Cd2Zn3S4Se in Imm2 | r²SCAN (remark: without LO-TO splitting) | highest optical phonon frequency at Γ: 315 cm⁻¹
RuPtAgAl3 in Amm2, No. 38 | BEEF-vdW | average volume per atom: 15.3 Å^3/atom
In2S2Te in I4_1md, No. 109 | WC | average volume per atom: 31.3 Å^3/atom
BaAs3 in C2/m, No. 12, (001) in-plane biaxial strain of +1.6% | HSE12s+SOC (remark: doubtful) | theoretical min. direct gap: 0.224 eV